First-principles data

r2SCAN predicts that YCr2Al20 (Fd-3m) has a net magnetization of 0.14 μB per atom.
HSE06 predicts that Fe2AlO4 (I-4m2) has a largest sphere-integrated Fe moment magnitude of 3.80 Bohr magnetons and a largest sphere-integrated O moment magnitude of 0.18 Bohr magnetons.